First-principles data

## CaPt₃PdB (space group P6/mmm, #191), point defect In_Pd, 1 in 6
r2SCAN+SOC results
density of states within about 0.4 eV of the Fermi level: 0.357 states/eV per atom

## beta-Ti₃Au, point defect Co_Au, 25% Co
r2SCAN+SOC results
density of states within about 0.4 eV of the Fermi level: 1.108 states/eV per atom

## Fe3Al4 (space group C2/m)
DFT-PBEsol results
density of states within about 0.4 eV of the Fermi level: 0.626 states/eV per atom
spin polarisation near the Fermi level: -31.98 %
largest spin moment on one atom: 1.934 μB

## PdCu₄ (space group C2/m, #12), point defect Au_Pd, 1 in 6
DFT-PBEsol results
density of states within about 0.4 eV of the Fermi level: 0.321 states/eV per atom

## BaZnGa₂Al (space group I-4m2, #119), point defect Arᵢ⁰, 25-atom cell
DFT-HSE06 results
density of states within about 0.4 eV of the Fermi level: 0.224 states/eV per atom

## Ca₃Pd₂Ag (space group P4/mmm, #123)
DFT-PBEsol results
density of states within about 0.4 eV of the Fermi level: 0.406 states/eV per atom

## TaNbAsP (space group P1, #1), point defect As_P⁰ (site 1 of 2), 24-atom cell
optB88-vdW results
density of states within about 0.4 eV of the Fermi level: 0.234 states/eV per atom

## AuZn₅ (space group P-62m, #189)
DFT-HSE06 results
density of states within about 0.4 eV of the Fermi level: 0.153 states/eV per atom
shear modulus (Hill average): 52.12 GPa
Young's modulus (Hill average): 132.4 GPa
elastic constant C11: 161.2 GPa
elastic constant C12: 51.67 GPa
elastic constant C13: 73.34 GPa

## BaYB₁₂ (space group Fm-3m, #225), point defect V_Y⁰, 56-atom cell
MS0 results
density of states within about 0.4 eV of the Fermi level: 0.047 states/eV per atom

## CaZnIn (space group Pnma), Si substituting for In, 1 in 8
r2SCAN+D3(BJ) results
density of states within about 0.4 eV of the Fermi level: 0.369 states/eV per atom

## Sc₃RuGa₂Al₃ (space group P31m, #157), point defect Hᵢ⁰, 27-atom cell
HISS results
density of states within about 0.4 eV of the Fermi level: 0.317 states/eV per atom

## TiRuRhZn (space group P4mm, #99)
r2SCAN+D3(BJ) results
density of states within about 0.4 eV of the Fermi level: 0.474 states/eV per atom

## B1 NbC, point defect Mn_Nb, 1 in 16
DFT-HSE06 results
density of states within about 0.4 eV of the Fermi level: 0.325 states/eV per atom
spin polarisation near the Fermi level: 6.26 %
largest spin moment on one atom: 3.932 μB

## LaTi7Ni4 (space group Imm2), far pair
DFT-PBEsol results
density of states within about 0.4 eV of the Fermi level: 1.468 states/eV per atom
interaction energy of the pair (negative for attraction): -0.260 eV

## Au₅Ag₃In₆Sn₂ (space group Pmm2, #25), point defect V_Sn⁰ (next to 1 Ag and 6 Au), 32-atom cell
DFT-HSE06 results
remark: doubtful
density of states within about 0.4 eV of the Fermi level: 0.319 states/eV per atom

## Ti2C (space group I41/amd), V substituting for Ti, 1 in 16
DFT-HSE06 results
density of states within about 0.4 eV of the Fermi level: 0.290 states/eV per atom